Computed values

GGA-PBEsol gives Mn3Fe [Pm-3m] an average DOS within approximately ±0.2 eV of the Fermi level of 1.490 states/eV per atom, an average Fermi velocity of 3.141 10⁵ m/s, a polycrystalline shear modulus in the Voigt-Reuss-Hill approximation of 153.8 GPa, a Hill-averaged Young's modulus of 396.8 GPa, an elastic stiffness coefficient c11 of 443.4 GPa and an elastic stiffness coefficient c12 of 249.8 GPa. r²SCAN gives tetragonal TaNb5In2 [I4/mmm] an average DOS within approximately ±0.2 eV of the Fermi level of 0.557 states/eV per atom.